First-principles data

With r²SCAN+rVV10, we obtain for Rb2AgAlSb2 (space group Ibam) a centroid of the occupied Sb 5s PDOS (E_VBM = 0) of -8.87 eV, an occupation n_5p per Sb atom of 4.2 and a centroid of the occupied Sb 5p PDOS (E_VBM = 0) of -2.08 eV.
With r²SCAN, we obtain for ZnInCrS4 (space group Imma) a centroid of the occupied Cr 3d PDOS (E_VBM = 0) of -1.98 eV, an occupation n_3p per S atom of 4.8 and a centroid of the occupied S 3p PDOS (E_VBM = 0) of -2.55 eV.
Calculations on RbCoZrS3 (space group P21/m) with r²SCAN yield a centroid of the occupied S 3p PDOS (E_VBM = 0) of -3.62 eV.
Calculations on K3SbSe3 (space group P213) with r²SCAN+rVV10 yield a centroid of the occupied Se 4p PDOS (E_VBM = 0) of -1.13 eV.
Calculations on Y9InSi3S21 (space group R3) with r²SCAN yield a centroid of the occupied S 3p PDOS (E_VBM = 0) of -2.22 eV.
Calculations on SrLaCuS3 (space group Cmcm) with r²SCAN yield a centroid of the occupied S 3p PDOS (E_VBM = 0) of -2.49 eV.
With r²SCAN+rVV10, we obtain for CsSn2Br5 (space group I4/mcm) a centroid of the occupied Br 4p PDOS (E_VBM = 0) of -1.78 eV.
With r²SCAN+rVV10, we obtain for CuInTeS (space group Cc) a centroid of the occupied Te 5s PDOS (E_VBM = 0) of -11.56 eV, an occupation n_5p per Te atom of 4.5, a centroid of the occupied Te 5p PDOS (E_VBM = 0) of -3.07 eV, an occupation n_3p per S atom of 4.7 and a centroid of the occupied S 3p PDOS (E_VBM = 0) of -4.22 eV.
Calculations on K2NpSnBr8 (space group P2/m) with r²SCAN+U yield a centroid of the occupied Sn 5s PDOS (E_VBM = 0) of -5.02 eV, an occupation n_5p per Sn atom of 1.4, an occupation n_4p per Br atom of 5.4 and a centroid of the occupied Br 4p PDOS (E_VBM = 0) of -2.19 eV.
With r²SCAN+rVV10, we obtain for Bi2TeI (space group R-3m) a centroid of the occupied Te 5p PDOS (E_VBM = 0) of -3.16 eV, an occupation n_5p per I atom of 5.3 and a centroid of the occupied I 5p PDOS (E_VBM = 0) of -3.34 eV.
With r²SCAN+rVV10, we obtain for La2AgInTe5 (space group Cmc21) a centroid of the occupied In 5s PDOS (E_VBM = 0) of -6.13 eV, an occupation n_5p per In atom of 1.8, an occupation n_5s per Te atom of 1.7, a centroid of the occupied Te 5s PDOS (E_VBM = 0) of -10.83 eV, an occupation n_5p per Te atom of 4.5 and a centroid of the occupied Te 5p PDOS (E_VBM = 0) of -2.35 eV.
Calculations on Ga3V8Mo4S24 (space group P1) with r²SCAN yield a centroid of the occupied Mo 4d PDOS (E_VBM = 0) of -2.84 eV, an occupation n_3p per S atom of 4.5 and a centroid of the occupied S 3p PDOS (E_VBM = 0) of -3.47 eV.
Calculations on TlCu2BrCl2 (space group P21/m) with r²SCAN+rVV10 yield a centroid of the occupied Br 4p PDOS (E_VBM = 0) of -4.01 eV, an occupation n_3p per Cl atom of 5.5 and a centroid of the occupied Cl 3p PDOS (E_VBM = 0) of -3.68 eV.
Calculations on In3AsP2 (space group Cc) with r²SCAN+rVV10 yield a centroid of the occupied As 4p PDOS (E_VBM = 0) of -2.39 eV, an occupation n_3p per P atom of 3.8 and a centroid of the occupied P 3p PDOS (E_VBM = 0) of -2.68 eV.
With r²SCAN+rVV10, we obtain for Pb2Te3 (space group C2/c) a centroid of the occupied Te 5p PDOS (E_VBM = 0) of -2.43 eV.
Calculations on RbKHfTe3 (space group P21/m) with r²SCAN+rVV10 yield a centroid of the occupied Te 5s PDOS (E_VBM = 0) of -10.41 eV, an occupation n_5p per Te atom of 4.8 and a centroid of the occupied Te 5p PDOS (E_VBM = 0) of -1.94 eV.